Simulation summary

With scalar-relativistic r²SCAN, we obtain for an isolated system of one neutral gallium atom and one neutral tantalum atom (lowest of the calculated electronic states) an energy of the next electron configuration found above the lowest (1.1 Å apart) of 0.58 eV, an energy of the next electron configuration found above the lowest (1.2 Å apart) of 0.22 eV, an energy of the next electron configuration found above the lowest (1.3 Å apart) of 0.29 eV, an energy of the next electron configuration found above the lowest (1.4 Å apart) of 0.74 eV, an energy of the next electron configuration found above the lowest (1.5 Å apart) of 0.91 eV and an energy of the next electron configuration found above the lowest (1.6 Å apart) of 0.72 eV.
With scalar-relativistic r²SCAN, we obtain for an isolated system of one neutral zirconium atom and one neutral cadmium atom (lowest of the calculated electronic states) an energy of the next electron configuration found above the lowest (2.4 Å apart) of 0.44 eV, an energy of the next electron configuration found above the lowest (2.6 Å apart) of 0.29 eV and an energy of the next electron configuration found above the lowest (2.8 Å apart) of 0.18 eV.
With scalar-relativistic r²SCAN, we obtain for an isolated pair of neutral K and Sn atoms (lowest electronic state found) an energy of the next electron configuration found above the lowest (1.1 Å apart) of 0.91 eV, an energy of the next electron configuration found above the lowest (1.4 Å apart) of 0.98 eV, an energy of the next electron configuration found above the lowest (1.5 Å apart) of 0.92 eV, an energy of the next electron configuration found above the lowest (1.6 Å apart) of 0.86 eV, an energy of the next electron configuration found above the lowest (1.8 Å apart) of 0.69 eV and an energy of the next electron configuration found above the lowest (2 Å apart) of 0.33 eV.
Calculations on an isolated pair of neutral O and Os atoms (lowest electronic state found) with scalar-relativistic r²SCAN yield an energy of the next electron configuration found above the lowest (0.4 Å apart) of 0.61 eV, an energy of the next electron configuration found above the lowest (0.45 Å apart) of 0.33 eV, an energy of the next electron configuration found above the lowest (0.5 Å apart) of 0.22 eV, an energy of the next electron configuration found above the lowest (0.6 Å apart) of 0.93 eV, an energy of the next electron configuration found above the lowest (0.7 Å apart) of 0.59 eV and an energy of the next electron configuration found above the lowest (1.4 Å apart) of 0.72 eV.
With scalar-relativistic r²SCAN, we obtain for an isolated system of one neutral beryllium atom and one neutral iron atom (lowest of the calculated electronic states) an energy of the next electron configuration found above the lowest (0.6 Å apart) of 0.83 eV, an energy of the next electron configuration found above the lowest (0.7 Å apart) of 0.21 eV, an energy of the next electron configuration found above the lowest (0.8 Å apart) of 0.36 eV, an energy of the next electron configuration found above the lowest (1.1 Å apart) of 0.51 eV, an energy of the next electron configuration found above the lowest (1.2 Å apart) of 0.07 eV and an energy of the next electron configuration found above the lowest (1.3 Å apart) of 0.36 eV.
Calculations on an isolated system of one neutral calcium atom and one neutral hafnium atom (lowest of the calculated electronic states) with scalar-relativistic r²SCAN yield an energy of the next electron configuration found above the lowest (0.3 Å apart) of 0.55 eV, an energy of the next electron configuration found above the lowest (0.35 Å apart) of 0.30 eV, an energy of the next electron configuration found above the lowest (0.5 Å apart) of 0.98 eV, an energy of the next electron configuration found above the lowest (0.6 Å apart) of 0.71 eV, an energy of the next electron configuration found above the lowest (0.7 Å apart) of 0.56 eV and an energy of the next electron configuration found above the lowest (0.8 Å apart) of 0.89 eV.
With scalar-relativistic r²SCAN, we obtain for an isolated system of one neutral vanadium atom and one neutral palladium atom (lowest of the calculated electronic states) an energy of the next electron configuration found above the lowest (1 Å apart) of 0.04 eV, an energy of the next electron configuration found above the lowest (1.1 Å apart) of 0.27 eV, an energy of the next electron configuration found above the lowest (1.2 Å apart) of 0.03 eV, an energy of the next electron configuration found above the lowest (1.3 Å apart) of 0.33 eV, an energy of the next electron configuration found above the lowest (1.4 Å apart) of 0.60 eV and an energy of the next electron configuration found above the lowest (1.5 Å apart) of 0.60 eV.
With scalar-relativistic r²SCAN, we obtain for an isolated pair of neutral Sr and Mo atoms (lowest electronic state found) an energy of the next electron configuration found above the lowest (0.3 Å apart) of 0.84 eV, an energy of the next electron configuration found above the lowest (0.4 Å apart) of 0.63 eV, an energy of the next electron configuration found above the lowest (1 Å apart) of 0.24 eV, an energy of the next electron configuration found above the lowest (1.2 Å apart) of 0.51 eV, an energy of the next electron configuration found above the lowest (1.3 Å apart) of 0.03 eV and an energy of the next electron configuration found above the lowest (1.4 Å apart) of 0.08 eV.
With scalar-relativistic r²SCAN, we obtain for an isolated system of one neutral niobium atom and one neutral lutetium atom (lowest of the calculated electronic states) an energy of the next electron configuration found above the lowest (0.8 Å apart) of 0.16 eV, an energy of the next electron configuration found above the lowest (0.9 Å apart) of 0.76 eV, an energy of the next electron configuration found above the lowest (1 Å apart) of 0.94 eV, an energy of the next electron configuration found above the lowest (1.1 Å apart) of 0.97 eV, an energy of the next electron configuration found above the lowest (1.2 Å apart) of 0.57 eV and an energy of the next electron configuration found above the lowest (1.3 Å apart) of 0.01 eV.
Calculations on an isolated system of one neutral scandium atom and one neutral palladium atom (lowest of the calculated electronic states) with scalar-relativistic r²SCAN yield an energy of the next electron configuration found above the lowest (0.45 Å apart) of 0.89 eV, an energy of the next electron configuration found above the lowest (0.5 Å apart) of 0.41 eV, an energy of the next electron configuration found above the lowest (0.6 Å apart) of 0.29 eV, an energy of the next electron configuration found above the lowest (0.9 Å apart) of 1 eV, an energy of the next electron configuration found above the lowest (1 Å apart) of 0.88 eV and an energy of the next electron configuration found above the lowest (1.1 Å apart) of 0.66 eV.
With scalar-relativistic r²SCAN, we obtain for an isolated system of one neutral cesium atom and one neutral iridium atom (lowest of the calculated electronic states) an energy of the next electron configuration found above the lowest (1 Å apart) of 0.85 eV, an energy of the next electron configuration found above the lowest (2 Å apart) of 0.60 eV, an energy of the next electron configuration found above the lowest (2.2 Å apart) of 0.23 eV and an energy of the next electron configuration found above the lowest (2.4 Å apart) of 0.72 eV.
Calculations on an isolated system of one neutral chromium atom and one neutral lead atom (lowest of the calculated electronic states) with scalar-relativistic r²SCAN yield an energy of the next electron configuration found above the lowest (1.4 Å apart) of 0.05 eV, an energy of the next electron configuration found above the lowest (1.5 Å apart) of 0.32 eV, an energy of the next electron configuration found above the lowest (1.6 Å apart) of 0.93 eV, an energy of the next electron configuration found above the lowest (1.8 Å apart) of 0.81 eV, an energy of the next electron configuration found above the lowest (2 Å apart) of 0.58 eV and an energy of the next electron configuration found above the lowest (2.2 Å apart) of 0.15 eV.
With scalar-relativistic r²SCAN, we obtain for an isolated pair of neutral As and Pd atoms (lowest electronic state found) an energy of the next electron configuration found above the lowest (1.3 Å apart) of 0.47 eV, an energy of the next electron configuration found above the lowest (1.4 Å apart) of 0.20 eV, an energy of the next electron configuration found above the lowest (1.5 Å apart) of 0.03 eV, an energy of the next electron configuration found above the lowest (1.6 Å apart) of 0.06 eV, an energy of the next electron configuration found above the lowest (1.8 Å apart) of 0.07 eV and an energy of the next electron configuration found above the lowest (2 Å apart) of 0.05 eV.
Calculations on an isolated pair of neutral Y and Zr atoms (lowest electronic state found) with scalar-relativistic r²SCAN yield an energy of the next electron configuration found above the lowest (1.1 Å apart) of 0.16 eV, an energy of the next electron configuration found above the lowest (1.2 Å apart) of 0.47 eV, an energy of the next electron configuration found above the lowest (1.3 Å apart) of 0.33 eV, an energy of the next electron configuration found above the lowest (1.4 Å apart) of 0.10 eV, an energy of the next electron configuration found above the lowest (1.5 Å apart) of 0.33 eV and an energy of the next electron configuration found above the lowest (1.6 Å apart) of 0.03 eV.
Calculations on an isolated system of one neutral vanadium atom and one neutral platinum atom (lowest of the calculated electronic states) with scalar-relativistic r²SCAN yield an energy of the next electron configuration found above the lowest (1.1 Å apart) of 0.31 eV, an energy of the next electron configuration found above the lowest (1.2 Å apart) of 0.09 eV, an energy of the next electron configuration found above the lowest (1.3 Å apart) of 0.33 eV, an energy of the next electron configuration found above the lowest (1.4 Å apart) of 0.68 eV, an energy of the next electron configuration found above the lowest (1.6 Å apart) of 0.98 eV and an energy of the next electron configuration found above the lowest (1.8 Å apart) of 0.52 eV.
Calculations on an isolated system of one neutral fluorine atom and one neutral iron atom (lowest of the calculated electronic states) with scalar-relativistic r²SCAN yield an energy of the next electron configuration found above the lowest (0.15 Å apart) of 0.78 eV, an energy of the next electron configuration found above the lowest (0.2 Å apart) of 0.94 eV, an energy of the next electron configuration found above the lowest (0.3 Å apart) of 0.84 eV, an energy of the next electron configuration found above the lowest (0.4 Å apart) of 0.30 eV, an energy of the next electron configuration found above the lowest (0.45 Å apart) of 0.61 eV and an energy of the next electron configuration found above the lowest (0.5 Å apart) of 0.82 eV.
Calculations on an isolated system of one neutral ruthenium atom and one neutral tungsten atom (lowest of the calculated electronic states) with scalar-relativistic r²SCAN yield an energy of the next electron configuration found above the lowest (0.4 Å apart) of 0.77 eV, an energy of the next electron configuration found above the lowest (0.45 Å apart) of 0.11 eV, an energy of the next electron configuration found above the lowest (0.5 Å apart) of 0.35 eV, an energy of the next electron configuration found above the lowest (0.6 Å apart) of 0.06 eV, an energy of the next electron configuration found above the lowest (0.7 Å apart) of 0.87 eV and an energy of the next electron configuration found above the lowest (0.8 Å apart) of 0.19 eV.
With scalar-relativistic r²SCAN, we obtain for an isolated pair of neutral Al and Cs atoms (lowest electronic state found) an energy of the next electron configuration found above the lowest (2.6 Å apart) of 0.85 eV and an energy of the next electron configuration found above the lowest (2.8 Å apart) of 0.50 eV.
With scalar-relativistic r²SCAN, we obtain for an isolated pair of neutral S and Ar atoms (lowest electronic state found) an energy of the next electron configuration found above the lowest (2.4 Å apart) of 0.71 eV, an energy of the next electron configuration found above the lowest (2.6 Å apart) of 0.64 eV, an energy of the next electron configuration found above the lowest (2.8 Å apart) of 0.37 eV, an energy of the next electron configuration found above the lowest (3 Å apart) of 0.21 eV and an energy of the next electron configuration found above the lowest (3.25 Å apart) of 0.10 eV.
With scalar-relativistic r²SCAN, we obtain for an isolated system of one neutral phosphorus atom and one neutral tungsten atom (lowest of the calculated electronic states) an energy of the next electron configuration found above the lowest (1.3 Å apart) of 0.64 eV, an energy of the next electron configuration found above the lowest (1.4 Å apart) of 0.77 eV, an energy of the next electron configuration found above the lowest (1.5 Å apart) of 0.62 eV, an energy of the next electron configuration found above the lowest (1.6 Å apart) of 0.59 eV, an energy of the next electron configuration found above the lowest (1.8 Å apart) of 0.68 eV and an energy of the next electron configuration found above the lowest (2 Å apart) of 0.87 eV.
Calculations on an isolated pair of neutral F and Cd atoms (lowest electronic state found) with scalar-relativistic r²SCAN yield an energy of the next electron configuration found above the lowest (0.2 Å apart) of 0.24 eV, an energy of the next electron configuration found above the lowest (0.25 Å apart) of 0.08 eV, an energy of the next electron configuration found above the lowest (0.3 Å apart) of 0.01 eV, an energy of the next electron configuration found above the lowest (0.35 Å apart) of 0.26 eV, an energy of the next electron configuration found above the lowest (0.45 Å apart) of 0.29 eV and an energy of the next electron configuration found above the lowest (0.5 Å apart) of 0.85 eV.
Calculations on an isolated system of one neutral selenium atom and one neutral cesium atom (lowest of the calculated electronic states) with scalar-relativistic r²SCAN yield an energy of the next electron configuration found above the lowest (1.4 Å apart) of 0.55 eV and an energy of the next electron configuration found above the lowest (2.6 Å apart) of 0.62 eV.
Calculations on the isolated neutral Xe–Xe diatomic system (lowest of the calculated electronic states) with scalar-relativistic r²SCAN yield an energy of the next electron configuration found above the lowest (0.35 Å apart) of 0.47 eV, an energy of the next electron configuration found above the lowest (0.6 Å apart) of 0.69 eV, an energy of the next electron configuration found above the lowest (0.8 Å apart) of 0.11 eV, an energy of the next electron configuration found above the lowest (0.9 Å apart) of 0.01 eV, an energy of the next electron configuration found above the lowest (1 Å apart) of 0.48 eV and an energy of the next electron configuration found above the lowest (1.1 Å apart) of 0.54 eV.
With scalar-relativistic r²SCAN, we obtain for the isolated neutral La–La diatomic system (lowest of the calculated electronic states) an energy of the next electron configuration found above the lowest (1.6 Å apart) of 0.78 eV, an energy of the next electron configuration found above the lowest (1.8 Å apart) of 0.42 eV, an energy of the next electron configuration found above the lowest (2 Å apart) of 0.12 eV, an energy of the next electron configuration found above the lowest (2.2 Å apart) of 0.10 eV, an energy of the next electron configuration found above the lowest (2.4 Å apart) of 0.21 eV and an energy of the next electron configuration found above the lowest (2.6 Å apart) of 0.10 eV.
With scalar-relativistic r²SCAN, we obtain for an isolated system of one neutral antimony atom and one neutral rhenium atom (lowest of the calculated electronic states) an energy of the next electron configuration found above the lowest (0.4 Å apart) of 0.42 eV, an energy of the next electron configuration found above the lowest (0.45 Å apart) of 0.85 eV, an energy of the next electron configuration found above the lowest (1.4 Å apart) of 0.38 eV, an energy of the next electron configuration found above the lowest (1.6 Å apart) of 0.10 eV, an energy of the next electron configuration found above the lowest (1.8 Å apart) of 0.61 eV and an energy of the next electron configuration found above the lowest (2 Å apart) of 0.41 eV.
Calculations on an isolated system of one neutral palladium atom and one neutral barium atom (lowest of the calculated electronic states) with scalar-relativistic r²SCAN yield an energy of the next electron configuration found above the lowest (1.5 Å apart) of 0.78 eV, an energy of the next electron configuration found above the lowest (1.6 Å apart) of 0.82 eV, an energy of the next electron configuration found above the lowest (1.8 Å apart) of 0.91 eV and an energy of the next electron configuration found above the lowest (2 Å apart) of 0.97 eV.
Calculations on an isolated system of one neutral hydrogen atom and one neutral tin atom (lowest of the calculated electronic states) with scalar-relativistic r²SCAN yield an energy of the next electron configuration found above the lowest (0.8 Å apart) of 0.09 eV, an energy of the next electron configuration found above the lowest (0.9 Å apart) of 0.28 eV, an energy of the next electron configuration found above the lowest (1 Å apart) of 0.60 eV and an energy of the next electron configuration found above the lowest (1.1 Å apart) of 0.88 eV.
With scalar-relativistic r²SCAN, we obtain for an isolated pair of neutral Ga atoms (lowest electronic state found) an energy of the next electron configuration found above the lowest (0.35 Å apart) of 0.25 eV, an energy of the next electron configuration found above the lowest (0.4 Å apart) of 0.79 eV, an energy of the next electron configuration found above the lowest (0.45 Å apart) of 0.25 eV, an energy of the next electron configuration found above the lowest (0.5 Å apart) of 0.42 eV, an energy of the next electron configuration found above the lowest (0.9 Å apart) of 0.73 eV and an energy of the next electron configuration found above the lowest (1 Å apart) of 0.06 eV.
With scalar-relativistic r²SCAN, we obtain for an isolated system of one neutral zinc atom and one neutral lanthanum atom (lowest of the calculated electronic states) an energy of the next electron configuration found above the lowest (0.9 Å apart) of 0.12 eV, an energy of the next electron configuration found above the lowest (1 Å apart) of 0.52 eV, an energy of the next electron configuration found above the lowest (1.1 Å apart) of 0.55 eV, an energy of the next electron configuration found above the lowest (1.2 Å apart) of 0.42 eV, an energy of the next electron configuration found above the lowest (1.3 Å apart) of 0.33 eV and an energy of the next electron configuration found above the lowest (1.4 Å apart) of 0.30 eV.
Calculations on an isolated pair of neutral Ru and Sn atoms (lowest electronic state found) with scalar-relativistic r²SCAN yield an energy of the next electron configuration found above the lowest (2 Å apart) of 0.36 eV and an energy of the next electron configuration found above the lowest (2.2 Å apart) of 0.64 eV.
Calculations on an isolated pair of neutral Y and Sb atoms (lowest electronic state found) with scalar-relativistic r²SCAN yield an energy of the next electron configuration found above the lowest (2.4 Å apart) of 0.64 eV.
With scalar-relativistic r²SCAN, we obtain for an isolated pair of neutral Sc and La atoms (lowest electronic state found) an energy of the next electron configuration found above the lowest (2.2 Å apart) of 0.11 eV and an energy of the next electron configuration found above the lowest (2.4 Å apart) of 0.08 eV.